Simulation summary

| crystal | symmetry | theory | net spin moment [μB/atom] |
|---|---|---|---|
| Gd2HfO5 | Pnma | r2SCAN | 0.00 |
| PbSc3(BO3)4 | R32 | r2SCAN | 0.04 |